gaseous AlF3(NCMe), name: (acetonitrile)trifluoroaluminium
functional: ωB97M-V without VV10//ωB97X-D3(BJ)
remark: not checked against measurements
average static electronic dipole polarizability: 7.46 Å^3

bare RuAl (110) substrate, surface Ru atom (bonded to 6 Al and 4 Ru, and to N and Ta of the adsorbate; 0.3 Å above the adsorbate-free surface's top heavy atom; one of 2 alike) beside reacted Ta(NMe2)5 (split into C8H24N4Ta (on Al and Ru), C2H5N (on Al and Ru) and H (on Ru)), at a coverage of 1.00/nm²
functional: r2SCAN ΔSCF on r2SCAN+rVV10 geometries
remark: its lab check passed, but had no case like this; its calibration, in a metal, may not carry over; other products may be lower
EB(Ru 3d5/2) (EF = 0, calibrated to one experimental line): 279.17 eV

gas-phase dissociation MeOCH2CH2OMe⁺ → CH3OCHCH2OCH3 + H⁺, parent molecule: 1,2-dimethoxyethane
functional: ωB97M-V//ωB97X-D3(BJ)
remark: not checked against measurements
E_diss at 0 K: 8.54 eV

amorphous In-Zn oxide (In:Zn = 1:5), In atom (bonded to 5 O at 2.13 to 2.30 Å), defect-free, quenched sample 2
functional: r2SCAN with semicore states
remark: such values missed their lab check, which had only other elements; a learned potential made the glass
C_Q(¹¹⁵In): 274 MHz